DFT results

Within r²SCAN+rVV10, Al₂Te₃ (Cc, No. 9) is found to have a 44 component of the elastic stiffness tensor in Voigt notation of 17.8 GPa, a 55 component of the elastic stiffness tensor in Voigt notation of 17.2 GPa, a 66 component of the elastic stiffness tensor in Voigt notation of 21.9 GPa, a 15 component of the elastic stiffness tensor in Voigt notation of 7.0 GPa, a 25 component of the elastic stiffness tensor in Voigt notation of -6.9 GPa and a 35 component of the elastic stiffness tensor in Voigt notation of -1.6 GPa.